Calculated properties

We ran r²SCAN on an O atom (bonded to 3 In at 2.09 to 2.15 Å) in amorphous multicomponent oxide with In, Ga and Zn cations in a mole ratio of 2:1:1 (sample 5, generated by quenching, no defect introduced) (remark: such values missed their lab check; a learned potential made the glass) and found that its C_Q(¹⁷O) is 4.42 MHz and its EFG tensor asymmetry is 0.21.
We ran r²SCAN on an O atom (bonded to 2 Ga and 1 Zn at 1.83 to 1.94 Å) in a-InGaZnO4 (sample 5, generated by quenching, no defect introduced) (remark: such values missed their lab check; a learned potential made the glass) and found that its C_Q(¹⁷O) is 5.11 MHz and its EFG tensor asymmetry is 0.68.
When an O atom (bonded to 4 In; 3.28 Å from the defect) at an O vacancy (charge 0; the missing O was bonded to 3 In; nearest metals In at 1.5 Å, In at 1.9 Å, In at 2.6 Å, In at 3.0 Å and In at 3.5 Å) in amorphous multicomponent oxide with In, Ga and Zn cations in a mole ratio of 10:1:1 is calculated with r²SCAN (remark: such values missed their lab check; a learned potential made the glass), the C_Q(¹⁷O) is 3.19 MHz and the EFG tensor asymmetry is 0.21.
When an O atom (bonded to 3 In and 1 Zn at 2.07 to 2.34 Å) in amorphous multicomponent oxide with In, Ga and Zn cations in a mole ratio of 5:1:3 (sample 2, generated by quenching, no defect introduced) is calculated with HSE06 on r²SCAN geometries (remark: such values missed their lab check; a learned potential made the glass), the C_Q(¹⁷O) is 4.26 MHz.
We ran r²SCAN on an O atom (bonded to 3 In and 1 Zn; 2.97 Å from the defect) at interstitial H (charge +1; as a hydroxyl; nearest metals Zn at 2.4 Å, Ga at 2.4 Å, In at 2.4 Å, Ga at 2.8 Å and In at 2.8 Å) in amorphous multicomponent oxide with In, Ga and Zn cations in a mole ratio of 1:2:1 (remark: such values missed their lab check; a learned potential made the glass) and found that its C_Q(¹⁷O) is -2.51 MHz and its EFG tensor asymmetry is 0.56.
When an O atom (bonded to 3 Ga; 3.16 Å from the defect) at an O vacancy holding two H (charge +2; as one H on metal and a hydroxyl; the missing O was bonded to 3 Ga; nearest metals Ga at 1.8 Å, Ga at 1.9 Å, Ga at 2.2 Å, Ga at 2.8 Å and Ga at 2.9 Å) in a-Ga2O3 is calculated with r²SCAN (remark: such values missed their lab check; a learned potential made the glass), the C_Q(¹⁷O) is 4.93 MHz and the EFG tensor asymmetry is 0.33.
We ran LAK on r²SCAN geometries on an O atom (bonded to 1 In and 3 Zn; 3.24 Å from the defect) at interstitial H (charge -1; as a hydroxyl; nearest metals In at 2.5 Å, In at 2.6 Å, Zn at 2.6 Å, Zn at 2.7 Å and In at 2.9 Å) in amorphous multicomponent oxide with In, Ga and Zn cations in a mole ratio of 5:1:6 (remark: such values missed their lab check; a learned potential made the glass; it may ionize in a larger cell; metals trap two of the electrons, and in HSE06 such forms are almost never as stable as charge +1; includes a lasting rearrangement of the glass; the sign means little, as η is near 1) and found that its C_Q(¹⁷O) is -1.75 MHz.
We ran HSE06 on r²SCAN geometries on an O atom (bonded to 1 In and 2 Zn; 2.89 Å from the defect) at interstitial H (charge -1; as H on metal; nearest metals Zn at 1.7 Å, Zn at 1.8 Å, In at 2.1 Å, Zn at 3.1 Å and Zn at 3.7 Å) in amorphous In-Zn-O with In:Zn = 1:2 (remark: such values missed their lab check; a learned potential made the glass; usually not the lowest form at this charge) and found that its C_Q(¹⁷O) is 2.68 MHz.
When an O atom (bonded to 1 In, 1 Ga and 1 Zn; to 2 In and 1 Zn without the defect; 2.68 Å from the defect) at interstitial H (charge -1; as H on metal; nearest metals Zn at 1.9 Å, In at 1.9 Å, Ga at 2.6 Å, In at 2.8 Å and Zn at 2.8 Å) in amorphous multicomponent oxide with In, Ga and Zn cations in a mole ratio of 1:3:2 is calculated with r²SCAN (remark: such values missed their lab check; a learned potential made the glass; usually not the lowest form at this charge; includes a lasting rearrangement of the glass), the C_Q(¹⁷O) is 5.39 MHz and the EFG tensor asymmetry is 0.28.
When an O atom (bonded to 1 In, 1 Ga and 1 Zn at 1.85 to 2.08 Å) in amorphous In-Ga-Zn oxide (In:Ga:Zn = 2:2:1) (defect-free, quenched sample 4) is calculated with r²SCAN (remark: such values missed their lab check; a learned potential made the glass), the C_Q(¹⁷O) is 4.94 MHz and the EFG tensor asymmetry is 0.44.
We ran HSE06 on r²SCAN geometries on an O atom (bonded to 1 In and 3 Zn; 2.87 Å from the defect) at an O vacancy (charge 0; the missing O was bonded to 1 In and 3 Zn; nearest metals In at 1.7 Å, Zn at 1.7 Å, Zn at 1.7 Å, Zn at 2.6 Å and Zn at 3.3 Å) in amorphous In-Zn-O with In:Zn = 1:1 (remark: such values missed their lab check; a learned potential made the glass) and found that its C_Q(¹⁷O) is 2.47 MHz.
When an O atom (bonded to 1 Ga and 2 Zn; to 1 In, 1 Ga and 2 Zn without the defect; 3.54 Å from the defect) at an O vacancy (charge +2; the missing O was bonded to 3 In and 1 Zn; nearest metals In at 2.1 Å, In at 2.2 Å, Zn at 2.4 Å, In at 2.8 Å and Zn at 3.5 Å) in amorphous In-Ga-Zn oxide (In:Ga:Zn = 1:1:2) is calculated with HSE06 on r²SCAN geometries (remark: such values missed their lab check; a learned potential made the glass; includes a lasting rearrangement of the glass), the C_Q(¹⁷O) is 4.81 MHz.